{"compound": "ferroelectric NbLiO₃", "space_group": "R3c", "system": "Mn substituting for Li, 12.5% Mn doping", "method": "DFT (PBE)", "remark": "doubtful: the moment doesn't fit the electron count, so bands are partly filled on this k-mesh", "net spin moment of the cell [μB]": 4.603, "largest spin moment on one atom [μB]": 3.909}
{"compound": "MnLi₃O₂F₂", "space_group": "Cmmm", "system": "Ni substituting for Mn, substituted fraction x = 1/4", "method": "DFT (PBEsol)", "net spin moment of the cell [μB]": 2.999, "largest spin moment on one atom [μB]": 3.477}
{"compound": "ordered YSc₀.₅Al₀.₅N₂", "space_group": "P2/m", "system": "neutral Y monovacancy (site 1 of 2), supercell size: 32 atoms", "method": "RPBE", "remark": "doubtful: the moment doesn't fit the electron count, so bands are partly filled on this k-mesh", "net spin moment of the cell [μB]": 0.666, "largest spin moment on one atom [μB]": 0.123}
{"compound": "ordered Mg₀.₂₅Zn₀.₇₅O", "space_group": "P3m1", "system": "neutral Zn monovacancy (site 1 of 3), supercell size: 32 atoms", "method": "DFT-LDA", "remark": "doubtful: the moment doesn't fit the electron count, so bands are partly filled on this k-mesh", "net spin moment of the cell [μB]": 1.776, "largest spin moment on one atom [μB]": 0.364}
{"compound": "ordered Hf₀.₅Ti₀.₅Cl₄", "space_group": "P2", "system": "vanadium substituting for Ti, substituted fraction x = 1/4", "method": "PBE+D3(BJ)", "net spin moment of the cell [μB]": 1, "largest spin moment on one atom [μB]": 0.856}
{"compound": "YLa₅O₉", "space_group": "P3m1", "system": "neutral La monovacancy (site 4 of 5), supercell size: 45 atoms", "method": "DFT (PBE)", "remark": "doubtful: the moment doesn't fit the electron count, so bands are partly filled on this k-mesh", "net spin moment of the cell [μB]": 0.753, "largest spin moment on one atom [μB]": 0.148}
{"compound": "layered LiCoO2", "space_group": "R-3m", "system": "Pb substituting for Co, 1 in 7", "method": "DFT (PBEsol)", "remark": "doubtful", "net spin moment of the cell [μB]": 0.918}
{"compound": "ordered Sn₀.₇₅Si₀.₂₅C", "space_group": "P4̄3m", "system": "neutral Si monovacancy, supercell size: 32 atoms", "method": "DFT-LDA", "net spin moment of the cell [μB]": 0.074, "largest spin moment on one atom [μB]": 0.010}
{"compound": "SbI₃", "space_group": "P3̄1m", "system": "neutral I monovacancy, supercell size: 24 atoms", "method": "DFT-LDA", "remark": "doubtful: the moment doesn't fit the electron count, so bands are partly filled on this k-mesh", "net spin moment of the cell [μB]": 0.505, "largest spin moment on one atom [μB]": 0.057}
{"compound": "ZrSiC₂", "space_group": "P6₃mc", "system": "Ta substituting for Zr, substituted fraction x = 1/8", "method": "DFT (PBE)", "remark": "doubtful", "net spin moment of the cell [μB]": 0.162, "largest spin moment on one atom [μB]": 0.023}
{"compound": "Mg3P2", "space_group": "P-3m1", "system": "neutral Mg vacancy (6-fold site), 30-atom cell", "method": "r2SCAN meta-GGA", "remark": "doubtful: the moment doesn't fit the electron count, so bands are partly filled on this k-mesh", "net spin moment of the cell [μB]": 0.951, "largest spin moment on one atom [μB]": 0.049}
{"compound": "ordered AlP₀.₅As₀.₅", "space_group": "R3m", "system": "neutral H interstitial defect, supercell size: 28 atoms", "method": "DFT (PBEsol)", "remark": "doubtful: the moment doesn't fit the electron count, so bands are partly filled on this k-mesh", "net spin moment of the cell [μB]": 0.556, "largest spin moment on one atom [μB]": 0.044}
{"compound": "beta-Si₃N₄", "space_group": "P6₃/m", "system": "Ga substituting for Si, 16.7% Ga doping", "method": "PBE+D4", "remark": "doubtful", "net spin moment of the cell [μB]": 0.308, "largest spin moment on one atom [μB]": 0.186}
{"compound": "GeBi2Sb2Te7", "space_group": "P3m1", "system": "Hf substituting for Sb (site 1 of 2), 1 in 6", "method": "r2SCAN meta-GGA", "remark": "doubtful", "net spin moment of the cell [μB]": 0.474, "largest spin moment on one atom [μB]": 0.068}
{"compound": "BN", "space_group": "P6̄m2", "system": "Si substituting for B (site 1 of 2), substituted fraction x = 1/18", "method": "rev-vdW-DF2", "net spin moment of the cell [μB]": 1, "largest spin moment on one atom [μB]": 0.264}
{"compound": "ordered W₀.₅Mo₀.₅Te₂", "space_group": "P3̄m1", "system": "Nb substituting for W, substituted fraction x = 1/6", "method": "rev-vdW-DF2", "remark": "doubtful: the moment doesn't fit the electron count, so bands are partly filled on this k-mesh", "net spin moment of the cell [μB]": 0.610, "largest spin moment on one atom [μB]": 0.105}